[phonons alone in PBEsol, at 300 K] TiTaRu₂ [Fm3̄m]: mean free path of electrons at 300 K = 3.8 nm
[phonons alone in PBEsol, at 300 K] Na₃Tl [I4/mmm]: mean free path of electrons at 300 K = 6.0 nm
[phonons alone in PBEsol, at 300 K] NaBa₂O [Cmme]: mean free path of electrons at 300 K = 14.1 nm
[phonons alone in PBEsol, at 300 K] CoNiBeSi2 [P3m1]: mean free path of electrons at 300 K = 21.9 nm
[phonons alone in PBEsol, at 300 K] Ta3W2Ir [P-3m1]: mean free path of electrons at 300 K = 14.4 nm
[phonons alone in PBEsol, at 300 K] Pd₂Hg [Pnma]: mean free path of electrons at 300 K = 37.5 nm
[phonons alone in PBEsol, at 300 K] cubic ZrAl₃: mean free path of electrons at 300 K = 10.8 nm
[phonons alone in PBEsol, at 300 K] delafossite CoPtO₂: mean free path of electrons at 300 K = 50.0 nm
[phonons alone in PBEsol, at 300 K] Ba2CuRhN2 [Pmmm]: mean free path of electrons at 300 K = 13.2 nm
[phonons alone in PBEsol, at 300 K] ScVB₄ [Immm]: mean free path of electrons at 300 K = 27.3 nm
[phonons alone in PBEsol, at 300 K] LaGa₂Al₂ [I4/mmm]: mean free path of electrons at 300 K = 7.6 nm
[phonons alone in PBEsol, at 300 K] HfTiNi [Ima2]: mean free path of electrons at 300 K = 2.3 nm